DFT results

CoNiZnO4 (Imma, no. 74) / BEEF-vdW / net magnetization: 0.14 μB/atom
VSn2PtSe8 (P3m1, no. 156), +1.6% [0001] uniaxial strain / rVV10 / net magnetization: 0.10 μB/atom
Cs2LiCrH6 (P-3m1, no. 164), AFM stacking of FM (10-11) layers / ωB97X / net magnetization: 0.00 μB/atom
BaCoF6 (R-3m, no. 166) / DFT (PBEsol) / net magnetization: 0.12 μB/atom
B2 UAs / DFT (PBEsol) / net magnetization: 1.32 μB/atom
tetragonal Sr2NiWO6, +1% [001] uniaxial strain / vdW-DF-cx / net magnetization: 0.20 μB/atom
Cr2Ga2SeS5 (Cm, no. 8), FM / LDA+U / net magnetization: 0.60 μB/atom
MnCo6 (C2/m, no. 12) / HSE06 hybrid DFT / net magnetization: 2.06 μB/atom
Cu5CoAl4 (P4/mmm, no. 123) / BEEF-vdW / net magnetization: 0.12 μB/atom
CrFe5Zn2 (I4/mmm) / r2SCAN meta-GGA (remark: doubtful: it relaxed to a cell whose proportions differ from the given one's by over 8%) / net magnetization: 1.20 μB/atom
FeCoB2 (Amm2, no. 38) / optB86b-vdW / net magnetization: 0.16 μB/atom
LaCuSb2O7Cl (P4/mmm, no. 123) / r2SCAN meta-GGA / net magnetization: 0.09 μB/atom